Simulation summary

With rev-vdW-DF2, we obtain for SnB2O3F2 in P31m an energy of formation of -2.5 eV/atom.
Calculations on Nb4TiHfO8N4 in P21 with hybrid DFT (HSE06) yield an energy of formation of -2.3 eV/atom.
Calculations on WC-type TaAs with DFT (r2SCAN) yield an energy of formation of -0.6 eV/atom.
With DFT-PBEsol, we obtain for Cu9Al3Ge in P-43m an energy of formation of -0.2 eV/atom.
With hybrid DFT (HSE06), we obtain for Cs2Nd2SeO6TeI4 in P21/m an energy of formation of -1.9 eV/atom.
With r2SCANh, we obtain for CdGa12P12S in R3 an energy of formation of -0.5 eV/atom.
With r2SCAN+rVV10, we obtain for Hg3Mg3Rb4Te8 in C2 an energy of formation of -0.9 eV/atom.
With optB86b-vdW, we obtain for TaSe2 in R-3m an energy of formation of -0.8 eV/atom.
Calculations on TiNbMoSb2Te5 in Cm with r2SCAN+rVV10 yield an energy of formation of -0.4 eV/atom.
With DFT (r2SCAN), we obtain for Nb2TaLiNa2O6 in P63/mmc an energy of formation of -2.5 eV/atom.
Calculations on Zr3GeN in Cmcm with DFT (r2SCAN) yield an energy of formation of -1.3 eV/atom.
Calculations on SnCsCl3 in I23 with r2SCAN+rVV10 yield an energy of formation of -1.7 eV/atom.
With DFT (r2SCAN), we obtain for double perovskite ReSr2LiO6 in I4/m an energy of formation of -2.6 eV/atom.
With DFT (r2SCAN), we obtain for ZnGe7As2 in I-4m2 an energy of formation of -0.1 eV/atom.
Calculations on α-SrCN2 with HSEsol yield an energy of formation of -0.9 eV/atom. In the lab, SrCN2 (phase not stated) shows a formation enthalpy of -72.5 kcal/mol (298 K).
Calculations on LaAg3O6 in C2/m with DFT (r2SCAN) yield an energy of formation of -1.0 eV/atom.
With DFT-PBEsol, we obtain for RbKTa2O6 in Fm-3m an energy of formation of -2.7 eV/atom.
Calculations on MoCsOBr3F2 in P-1 with rev-vdW-DF2 yield an energy of formation of -1.7 eV/atom.
With DFT (r2SCAN), we obtain for YZr6N8 in Fm-3m an energy of formation of -1.8 eV/atom.
With DFT (r2SCAN), we obtain for DyTiNbO6 in P21/c an energy of formation of -3.4 eV/atom.
With DFT (r2SCAN), we obtain for Y3N2S in P-3m1 an energy of formation of -2.1 eV/atom.
With DFT (r2SCAN), we obtain for PtBaO3 in P63cm an energy of formation of -1.7 eV/atom.
With DFT (r2SCAN), we obtain for AlZn4Cu5 in P4/m an energy of formation of -0.1 eV/atom.
With r2SCAN+U, we obtain for alpha-MoCs2O4 in Pnma an energy of formation of -2.2 eV/atom. Experimentally, it has a formation enthalpy of -1514.6 kJ/mol (rhombic, 298 K).